Within ωB97X-D3(BJ), the reactant complex of the gas-phase oxidative addition Ru(cymene) + HBr → RuH(cymene)Br (triplet; cymene: p-cymene) is found to have an overall charge on the first reactant's atoms by Hirshfeld (stockholder) partitioning of -0.13 e and a total spin population on the atoms of the first reactant of 1.91.
the reactant complex of the gas-phase oxidative addition Ru(cymene) + CH3OH → RuH(cymene)(CH3O) (triplet; cymene: p-cymene) was studied in ωB97X-D3(BJ), where its overall charge on the first reactant's atoms by Hirshfeld (stockholder) partitioning equals -0.15 e and its total spin population on the atoms of the first reactant equals 1.95.
Within ωB97X-V, the product complex of the gas-phase ligand exchange WH2Cl3 + AlH3 → WH3Cl2 + AlH2Cl (doublet) is found to have an overall charge on the first reactant's atoms by Hirshfeld (stockholder) partitioning of -0.12 e and a total spin population on the atoms of the first reactant of 0.97.